{"compound": "orthorhombic CaMgO₈Ti₄", "space_group": "No. 38", "method": "HSE", "remark": "doubtful: the cells may be in different spin or electronic states, so their differences needn't come from the stated change", "mixing energy relative to CaTi₂O₄ and MgTi₂O₄ in the Cmcm structure [meV atom⁻¹]": 0.982}